With SevenNet-l3i5 (machine-learned potential), we obtain for PtCuO₂ (space group P2/m) a Hill shear modulus of 37.03 GPa, a VRH-averaged elastic modulus E of 102.8 GPa, a polycrystalline Poisson's ratio ν (Hill average) of 0.387, a v_L (polycrystal) of 4.510 km s⁻¹, a polycrystalline transverse sound velocity of 1.933 km s⁻¹ and a Debye temperature from elastic constants of 282.7 K.
Calculations on BaLiSi (space group P6₃/mmc) (on the lattice of BaZnSi) with rMS-RPBEl yield a mean density of states in a window of roughly ±0.2 eV centred on E_F of 0.861 states/eV per atom.
Calculations on TaTi4S6Se4 (space group P3m1) with r2SCAN+rVV10 yield a calculated bandgap of 0.00 eV.
Calculations on MgLa₂SiO₆ (space group R-3) with PBEsol yield an atomic volume of 10.9 Å3/atom.
Calculations on Cd₂NiO₃ (space group P-3m1) (spins parallel) with r2SCAN yield a maximum site-projected spin moment of 1.660 μ_B.
With TM, we obtain for SrRu2Sn2 (space group I4/mmm) a calculated bandgap of 0.00 eV.
Calculations on Y4C3 (space group I-43d) (at 1.5 GPa) with mTASK yield a harmonic average of the effective mass of holes over crystal directions of 0.238 m_e.
Calculations on CO₂ phase III (+2.25% biaxial strain in the (010) plane, other dimensions held) with HSE06+D3 yield an average nearest-neighbor distance of 1.162 Å, a smallest first-neighbour distance of carbon of 1.162 Å and a distance from carbon to the furthest atom in its first coordination sphere of 1.162 Å.